DFT results

When R-3m MgAl2Se4(0001) on Pmc21 ScAlN2(010) [wurtzite (10-10)] is calculated with r2SCAN+rVV10, the work of separation is 0.49 J/m², the shortest distance across is 3.14 Å and the interface dipole is 0.02 eV. We ran r2SCAN+rVV10 on lead fluoride (110) covered by molybdenum (110) (remark: this method failed a lab check: a work of adhesion's change between two substrates) and found that its work of separation is 1.02 J/m², its work of adhesion (at most twice the metal's surface energy) is 1.02 J/m² and its contact angle is 134 degrees. We ran r2SCAN+rVV10 on a Pnma nickel germanide (011)/Fm-3m terbium arsenide (100) junction and found that its work of separation is 1.30 J/m², its shortest distance across is 2.43 Å and its contact potential is 0.86 eV. When a P6_3/mmc molybdenum diselenide (0001)/F-43m beryllium telluride (110) junction is calculated with r2SCAN+rVV10, the work of separation is 0.22 J/m², the shortest distance across is 3.66 Å and the interface dipole is 0.12 eV. We ran r2SCAN+rVV10 on a P6/mmm vanadium diboride (10-12)/Fd-3m LiGa (110) junction and found that its work of separation is 2.72 J/m², its shortest distance across is 2.24 Å and its contact potential is -0.18 eV. When a P-6m2 tantalum nitride (10-11)/P2_1/c lead sesquioxide (100) junction is calculated with r2SCAN+rVV10 (remark: this method failed a lab check: work of separation), the work of separation is 4.18 J/m². When a Pnma trinickel boride (010)/Fm-3m lanthanum monoselenide (100) junction is calculated with r2SCAN+rVV10, the work of separation is 2.96 J/m², the shortest distance across is 2.31 Å and the contact potential is 1.99 eV. We ran r2SCAN+rVV10 on P42/mnm GeO2(110) on F-43m SiC(110) and found that its work of separation is 1.07 J/m², its shortest distance across is 1.75 Å and its interface dipole is 0.71 eV.